Simulation summary

Q: What does DFT-PBEsol give for NiAgCu4 intermetallic [P-3m1]?
A: The elastic stiffness c13 is 102.6 GPa, the elastic stiffness c33 is 272.2 GPa, the elastic stiffness c44 is 45.34 GPa, the maximum site-projected spin moment is 0.225 μB, the isotropic Poisson ratio (VRH) is 0.343 and the speed of sound (longitudinal, polycrystalline) is 5.012 km/s.

Task: estimate the DFT-PBEsol result for gold gallium selenide (AuGaSe2) [I-42m].
Answer: elastic stiffness c13 11.03 GPa, elastic stiffness c33 38.54 GPa, elastic stiffness c44 1.61 GPa and isotropic Poisson ratio (VRH) 0.358